According to HSE06, Sn on In's site with added H near the interface of amorphous Al2O3 on bixbyite In2O3(001) (3.7 Å into the bixbyite In2O3 from interface 1) (remark: one site in one model; not checked against measurements) has a H binding energy E$_b$ (vs. free atom, E$_F$ at the bixbyite In$_2$O$_3$ VBM, positive = bound) of 4.56 eV, an energy released on binding a free H atom with the Fermi level in the middle of the band gap of bixbyite In$_2$O$_3$ of 3.26 eV and an E$_b$ vs. free H atom (E$_F$ = E$_c$ of bixbyite In$_2$O$_3$, > 0 if bound) of 1.96 eV.

At the HISS level, defect complex of Al_In and H near the interface of amorphous Al$_2$O$_3$ on amorphous In$_3$GaZn$_2$O$_8$ (2.3 Å from interface 1 on the amorphous In$_3$GaZn$_2$O$_8$ side) (remark: one site in one model; not checked against measurements) shows an E$_b$(H) at constant q = +1 (vs. free H atom, E$_b$ > 0 means bound) of 5.34 eV, an E$_b$(H) at constant q = 0 (vs. free H atom, E$_b$ > 0 means bound) of 1.86 eV, a binding energy E$_b$ referenced to an isolated H atom, positive for a bound state, for the Fermi level at the valence band maximum of amorphous In$_3$GaZn$_2$O$_8$ of 3.61 eV, a binding energy of H relative to a free H atom (positive if bound), Fermi level at midgap of amorphous In$_3$GaZn$_2$O$_8$ of 5.07 eV and an energy required to remove the H atom to a free atom, with the Fermi level at the CBM of amorphous In$_3$GaZn$_2$O$_8$ of 3.47 eV.